Calculated properties

formula & symmetry & theory & volume [Å³ per atom] \\
\hline
Li$_{2}$Ba$_{2}$UN$_{4}$ & C2/m, no. 12 & r2SCAN meta-GGA & 15 \\
CaPd$_{2}$F$_{6}$ & C2/c, no. 15 & r2SCAN meta-GGA & 15 \\
Cu(SO$_{4}$)$_{2}$ & C2/m, no. 12 & r2SCAN+rVV10 & 13 \\
Cs3MnF5 & I4/mcm & r2SCAN+U & 23 \\
YNiAs & P-6m2 & r2SCAN meta-GGA & 18 \\
NaBiMnSe$_{3}$ & P2$_{1}$/m, no. 11 & r2SCAN+rVV10 & 27 \\
CrCo2Ir & Ama2 & r2SCAN meta-GGA & 12 \\
Mn$_{2}$CoSi & Pmmm, no. 47 & r2SCAN meta-GGA & 12 \\
La2PdAl2 & C2/m & r2SCAN meta-GGA & 24 \\
KAg$_{2}$AmTe$_{4}$ & I4mm, no. 107 & r2SCAN+rVV10 & 29 \\
Ca$_{2}$MgIn$_{3}$ & Fmmm, no. 69 & r2SCAN meta-GGA & 27 \\
Sc$_{2}$Co$_{5}$SnSi$_{2}$ & P4/mbm, no. 127 & r2SCAN meta-GGA & 14 \\